First-principles data

Sr3Ga2O6 in I4/mmm, (001) surface by DFT-r2SCAN (remark: on (001), O next to Sr, H to O and Sr) → ΔE‡(H$_{2}$O* dissociation, this run's XC functional) 0.15 eV, transition-state energy for H$_{2}$O dissociation with the trial's functional -0.64 eV
LuZnGaO$_{4}$ in No. 12, (100) slab by DFT-r2SCAN (remark: on (100), O next to Ga, H to O) → ΔE‡(H$_{2}$O* dissociation, this run's XC functional) 0.33 eV, transition-state energy for H$_{2}$O dissociation with the trial's functional -0.14 eV, dissociative adsorption energy of H$_{2}$O (adjacent fragments) with the functional used in this run -0.19 eV
Zr$_{3}$GeO$_{8}$ in No. 121, (001) slab by DFT-r2SCAN (remark: on the second side of (001), O next to Zr, H to O) → ΔE‡(H$_{2}$O* dissociation, this run's XC functional) 0.29 eV, transition-state energy for H$_{2}$O dissociation with the trial's functional -0.89 eV, dissociative adsorption energy of H$_{2}$O (adjacent fragments) with the functional used in this run -1.10 eV